DFT results

When tetragonal Sc2Ni3IrGe4 [P-4m2] is calculated with r²SCAN, the unscreened plasma energy of free electrons is 4.37 eV, the least unscreened plasma energy over polarisations is 4.29 eV, the lowest plasmon is 18.03 eV, the sunlight absorbed by an opaque piece is 44 %, the daylight through a 10 nm film is 25 % and the width of hyperbolic range is 0.00 eV.

We ran r²SCAN on tetragonal KNaMoO2F4 [P4/nmm] and found that its volume is 16 Å³/atom.

When trigonal Cs2PoO3 [P-3] is calculated with r2SCAN+rVV10, the electron effective mass is 1.20 m_e.

When triclinic C10H14N2O4S [P-1] is calculated with r2SCAN+rVV10 shifted to the HSE06 gap, the onset of direct absorption at 1 per μm is 4.14 eV, the computed onset above band gap is 0.02 eV, the onset of direct absorption at 10 per μm is 4.15 eV, the direct absorption at 589 nm is 0.00 per μm and the efficiency of an ideal solar cell 0.5 μm thick by direct absorption is 0.0 %.